r2SCAN run on orthorhombic BaAg3Ga (space group Fmm2, no. 42) finished: 5p orbital population per Ba atom (occupied states) = 6.0, centre of gravity of the occupied Ba 5p states with respect to the Fermi energy = -13.93 eV, 4d orbital population per Ag atom (occupied states) = 9.8, centre of gravity of the occupied Ag 4d states with respect to the Fermi energy = -4.97 eV, 4s orbital population per Ga atom (occupied states) = 1.5, centre of gravity of the occupied Ga 4s states with respect to the Fermi energy = -6.38 eV
r²SCAN+rVV10 run on monoclinic Ta2TeSe2 (space group C2/m, no. 12) finished: imaginary part of the dielectric constant due to interband transitions at 3 eV = 6.6, imaginary part of the dielectric constant due to interband transitions at 5 eV = 10
r2SCAN run on orthorhombic FeCoNi2 (space group Cmmm, no. 65) finished: imaginary part of the dielectric constant due to interband transitions at 0.5 eV = 24, imaginary part of the dielectric constant due to interband transitions at 0.75 eV = 29, imaginary part of the dielectric constant due to interband transitions at 1 eV = 31, imaginary part of the dielectric constant due to interband transitions at 1.25 eV = 29, imaginary part of the dielectric constant due to interband transitions at 1.5 eV = 28, imaginary part of the dielectric constant due to interband transitions at 2 eV = 25
r²SCAN+rVV10 run on monoclinic Co3IrTe8 (space group C2/m, no. 12) finished: Co-3d N(EF) per eV per Co atom = 0.47, Ir-5d N(EF) per eV per Ir atom = 0.44, Te-5s N(EF) per eV per Te atom = 0.012, Te-5p N(EF) per eV per Te atom = 0.42